Calculated properties

BaSrMn2F12 (R-3m, No. 166) by LDA -> largest local magnetic moment (spin contribution) 2.651 μB, magnetocrystalline anisotropy K per atom (K > 0 for an easy axis) -0.012 meV atom⁻¹, magnetocrystalline anisotropy constant K (K > 0 for an easy axis) -0.144 MJ/m³, orbital magnetic moment μL of the most magnetic species -0.014 μB
Zn7S4Se3 (Cm), neutral S interstitial, 28-atom cell, from the pure elements by PBEsol -> energy of formation 1.93 eV
HfTi2N (Cmmm), Si substituting for Ti, 1 in 18 by PBEsol -> electronic DOS in a window of about ±0.4 eV centered on the Fermi energy 0.578 states/eV per atom
Y2NiZn, (110)-oriented film, approximately 10 Å thick by HSE12 -> work function 3.22 eV